Computed values

With a mean-field microkinetic model on r2SCAN+rVV10//rev-vdW-DF2 (worse than guessing on published processes), we obtain for thermal ALD of CoSi2 on Co/Si-terminated CoSi2(110) from Co(EtCp)2, then Si2Cl6, then H2 (doses: 10 Pa for 2 s then 100 Pa for 10 s then 100 Pa for 10 s, with 5 s purges) (remark: this model missed its lab check; growth from the precursor alone may be false; the model has no sink for the precursor's carbon, so any that stays limits growth; no growth of CoSi2, with solid SiC favoured; that may be false, as this functional puts deposition too far uphill) a net Co growth per cycle at 400 °C of 0.063 atoms/nm² and a net Si growth per cycle at 400 °C of 0.12 atoms/nm².
Calculations on thermal ALD of Co on Co(0001) from CoCp(CO)2, then chd (doses: 10 Pa for 2 s then 100 Pa for 10 s, with 5 s purges, chd: 1,3-cyclohexadiene) with a mean-field microkinetic model on optB88-vdW//rev-vdW-DF2 (worse than guessing on published processes) (remark: this model missed its lab check; the model has no sink for the precursor's carbon, so any that stays limits growth; saturation is unsure, as dense layers rebuild the surface; self-limited growth, with solid C favoured) yield a net Co growth per cycle at 300 °C of 0.28 atoms/nm².